Simulation summary

compound  space group  method  λ at the reflectance dip [nm]  R_min at the reflectivity dip [%]
Sr2PdZn3Sn4  P-4m2  r2SCAN meta-GGA  610  48
AsBiSc4Se2  P2/m  r2SCAN meta-GGA  550  34
Co2Fe5  I4/mmm  r2SCAN meta-GGA  440  51
Ga5Al2  C2/c  r2SCAN meta-GGA  650  82